Task: estimate the r²SCAN result for a K-for-Si substitution (K(Si)) in Ni3Si (space group Pm-3m).
Answer: K Bader charge 0.49 e, magnetic moment on the K atom 0.01 Bohr magnetons, Ω_rel 13.4 Å3 and shortest potassium-nickel distance 2.62 Å